Task: estimate the SevenNet-0 (machine-learned potential) result for Sc2BiY5O12 in No. 1.
Answer: atomic volume 14.8 Å3/atom

Task: estimate the SG4 result for GaInZnRh4Ti in No. 119 (remark: doubtful: it includes the strain energy of another functional's geometry).
Answer: mixing energy relative to TiRh4Zn2Ga and TiRh4In2Ga in the P4/mmm structure 1.733 meV/atom

Task: estimate the DFT-r2SCAN result for Al substituting for Pt in Ti3Rh2Pt2 in C2/m (1 in 8).
Answer: density of states N(E) averaged over approximately EF ± 0.4 eV 0.779 states/eV per atom

Task: estimate the DFT-PBEsol result for a thin film exposing the (001) face of AlGa2Au3 (~10 Å slab cut parallel to the {001} planes of the tetragonal parent structure).
Answer: a-axis length 3.715 Å, unit cell dimension b 10.39 Å, avg. NN distance rNN 2.563 Å and thickness between the outermost atoms 8.501 Å